Computed values

r2SCAN gives LaCu2Zn3 [No. 191] a density of states N(E) averaged over approximately EF ± 0.2 eV of 0.482 states/eV per atom, a polarization-averaged intraband plasma energy of 5.152 eV, an in-plane Drude plasma frequency of 4.969 eV, a free-carrier plasma energy in the c direction of 5.501 eV, a (ρλ)_avg over directions of 11.99 10⁻¹⁶ Ω m² and a resistivity–mean free path product in the basal plane of 12.48 10⁻¹⁶ Ω m².

PBEsol gives Nb2WAlC2 [No. 186] an elastic stiffness coefficient c33 of 383.8 GPa, an elastic stiffness coefficient c44 of 163.6 GPa, a ν (Hill average) of 0.242, a vL (polycrystal) of 6.864 km/s, a S-wave velocity of the polycrystalline material of 4.004 km/s and a Debye characteristic temperature from elastic data of 565.0 K.

r2SCAN predicts that Cd2Mg3ZnS6 [No. 1] has a S-wave velocity of the polycrystalline material of 2.523 km/s and a Debye characteristic temperature from elastic data of 297.0 K.

r2SCAN predicts that BaPdAs [No. 187] has a min. optical phonon freq. at Γ (imag. as negative) of 85.32 cm-1.

HSE12s gives Mg2Y2AgAu3 [No. 107] a cell volume per atom of 20.9 Å^3/atom.

PBEsol gives WPt2Cu [No. 47] a theoretical energy band gap of 0.00 eV.

MACE-MPA-0 (machine-learned potential) gives SrFe2SiP [I4mm] an elastic stiffness coefficient c44 of 65.95 GPa, a ν (Hill average) of 0.228, a vL (polycrystal) of 5.670 km/s, a S-wave velocity of the polycrystalline material of 3.367 km/s and a Debye characteristic temperature from elastic data of 434.8 K.

HSE06 predicts that Ba2SrIn [No. 123] has a cell volume per atom of 50.8 Å^3/atom.

PET-OMAD-S (machine-learned potential) predicts that RbAuI2 [P63/mmc] (remark: without LO-TO splitting) has a highest-frequency Γ mode without LO–TO splitting of 213 cm-1.

r2SCAN gives Mg5HgO6 [No. 10] a theoretical minimum vertical band gap of 2.152 eV.

r2SCAN gives Zr6Zn2AlIn3 [I4mm] (remark: without LO-TO splitting) a highest-frequency Γ mode without LO–TO splitting of 267 cm-1.

optB88-vdW predicts that SrPdNi4 [No. 187] has a density of states N(E) averaged over approximately EF ± 0.2 eV of 1.204 states/eV per atom, a spin polarization near the Fermi level of -41.67 % and a maximum local spin moment of 0.458 μB.

r2SCAN predicts that TaNbNi [Cmmm] has a density of states N(E) averaged over approximately EF ± 0.4 eV of 0.842 states/eV per atom, a maximum zone-centre phonon frequency ω_max of the modelled cell of 244.2 cm-1 and a ΔE_mix vs. Fmmm Ta2Ni and Fmmm Nb2Ni of 0.140 meV per atom.

PET-OMAD-S (machine-learned potential) predicts that ZrRhNiCu [No. 47] (+3% uniaxial strain along [001]) (remark: without LO-TO splitting) has a highest-frequency Γ mode without LO–TO splitting of 225 cm-1.

HSE06 predicts that MgRhPdZn [F-43m] has a cell volume per atom of 14.3 Å^3/atom.

LDA predicts that Ag2ZnGeTe4 [No. 121] has a density of states N(E) averaged over approximately EF ± 0.2 eV of 0.138 states/eV per atom.